Simulation summary

* CsAgPo [P4/nmm], +3% biaxial strain in the (001) plane: CAM-B3LYP+SOC calculated smallest direct gap 2.449 eV, E_strain 5.629 meV atom⁻¹, mean biaxial stress (tension positive) 0.743 GPa